r2SCAN+D3(BJ) gives an atomically thin sheet of AgP2SbSe6 (C2) (number of layers: 2) an effective mass of electrons of 0.52 m0. rev-vdW-DF2 gives a sheet of In4Te2SeS (Cm) (1 layer) an effective mass of electrons of 0.19 m0. r2SCAN predicts that Al4PAs2Sb (P3m1) (remark: doubtful) has an effective mass of electrons of 0.34 m0. PBEsol predicts that PbCd5Se3S2Te (Cm) has an effective mass of electrons of 0.24 m0. PBE predicts that InGaS2 (Pmn21) has an effective mass of electrons of 0.30 m0. WC gives ScInAl6N8 (Cm) an effective mass of electrons of 0.32 m0. PBE gives Y3TlZnAsP3 (R3m) an effective mass of electrons of 0.72 m0. PBEsol predicts that Ga4Sc3AlO12 (P1) has an effective mass of electrons of 0.36 m0. PBEsol predicts that In2ScGaAl4N8 (Cm) has an effective mass of electrons of 0.23 m0. PBE predicts that Sc6AlIn3N10 (Amm2) has an effective mass of electrons of 0.30 m0. LDA predicts that K2BiAsSnS6 (P3) has an effective mass of electrons of 0.65 m0. rev-vdW-DF2 gives an atomically thin sheet of SnPS3 (R-3) (1 ML) an effective mass of electrons of 0.77 m0. PBEsol gives SnSi3O8 (C2) an effective mass of electrons of 0.75 m0. optB86b-vdW predicts that Sn9Pb3O16 (C222) has an effective mass of electrons of 0.27 m0. GLLB-SC gives SnZnS2 (R3m) an effective mass of electrons of 0.53 m0. LDA gives MgCd2ZnTe4 (I-4) an effective mass of electrons of 0.09 m0.